{"compound": "Cs2AgAuTe2 (cesium silver gold telluride)", "space_group": "P-6m2, hexagonal", "method": "HSE06 hybrid DFT", "formation energy per atom [eV per atom]": -0.77}